Within PET-MAD-S 1.6 (machine-learned potential), monoclinic TiNbSi4 in #11 is found to have a B0 of 142 GPa.
orthorhombic Ta6ZrC7 in #71 was studied in PET-OMAD-S (machine-learned potential), where its B0 equals 293 GPa.
Within SevenNet-0 (machine-learned potential), tetragonal Sr3ZrRuO7 in #107 is found to have a B0 of 125 GPa.
Within GFN1-xTB (tight binding), trigonal SnSi4C5 in #156 is found to have a B0 of 199 GPa.
Within GGA-PBE, tetragonal NbTiN2 in #123 is found to have a B0 of 290 GPa.
Within PET-OMat-S+D3(BJ) (machine-learned potential), Ge3N4 in I-43d is found to have a B0 of 187 GPa. Measurements on Ge3N4 (γ, Fd-3m) find a bulk modulus of 296 GPa.
trigonal Cu2GeHfO4 in #164 was studied in MACE-MPA-0 (machine-learned potential), where its B0 equals 130 GPa.
Within DFT-LDA, fcc Co is found to have a B0 of 256 GPa. As measured, it has a bulk modulus of 187 GPa (fcc).
Within MACE-MPA-0 (machine-learned potential), Ti2NbAl9 in C2/m is found to have a B0 of 137 GPa.
Within GFN1-xTB (tight binding), orthorhombic SiGe in #51 is found to have a B0 of 77 GPa.
Within rigid-ion Morse (force field), rhombohedral CoNiTi2O6 in #146 is found to have a B0 of 166 GPa.
TiMo3 in R-3m was studied in EAM (force field), where its B0 equals 213 GPa.
Within GGA-PBEsol, B2 RhAl is found to have a B0 of 213 GPa.
YSc2In2N5 in R3m was studied in MACE-MPA-0 (machine-learned potential), where its B0 equals 169 GPa.
Within PET-OMat-S (machine-learned potential), hexagonal TaCu in #187 is found to have a B0 of 161 GPa.
hexagonal PdCoNi2 in #187 was studied in PET-OMat-S (machine-learned potential), where its B0 equals 189 GPa.
MgHfInC in P-6m2 was studied in SevenNet-l3i5 (machine-learned potential), where its B0 equals 72 GPa.
Within MACE-MPA-0 (machine-learned potential), rock salt AgCl is found to have a B0 of 43 GPa. Measurements on it find a bulk modulus of 44.03 GPa.
Within DFT-LDA, Janus SnSSe is found to have a B0 of 38 GPa.
orthorhombic BaSnTi2O6 in #38 was studied in GGA-PBEsol, where its B0 equals 77 GPa.
monoclinic Ta2W3CN4 in #8 was studied in PET-MAD-S 1.6 (machine-learned potential), where its B0 equals 296 GPa.
fcc Ni was studied in DFT-LDA, where its B0 equals 256 GPa. Measurements on it find a bulk modulus of 186 GPa (300 K).
Within PBE+D3(BJ), trigonal Al4Te2SeS in #156 (constrained to the Ga4Te2SeS lattice) is found to have a B0 of 34 GPa.
Within PET-OMat-S (machine-learned potential), cubic Si3As4 in #215 (constrained to the Ge3As4 lattice) is found to have a B0 of 38 GPa.
Within DFT-LDA, tetragonal HgBrI in #115 (remark: doubtful: it relaxed to a cell whose proportions differ from the given one's by over 8%) is found to have a B0 of 26 GPa.
orthorhombic AgAl7 in #47 was studied in MACE-MPA-0 (machine-learned potential), where its B0 equals 81 GPa.
awaruite (Ni3Fe) was studied in GGA-PBEsol, where its B0 equals 222 GPa.
Within PET-OMAD-S (machine-learned potential), NbGeO4 in I-4m2 is found to have a B0 of 141 GPa.
Within GGA-PBE, tetragonal La2RuAlO6 in #123 is found to have a B0 of 193 GPa.
Within GGA-PBE, trigonal ScGaN2 in #156 is found to have a B0 of 145 GPa.
Within GFN1-xTB (tight binding), orthorhombic Sn2GeSi5 in #35 is found to have a B0 of 71 GPa.
hexagonal TaCrAlC in #186 was studied in MACE-MPA-0 (machine-learned potential), where its B0 equals 194 GPa.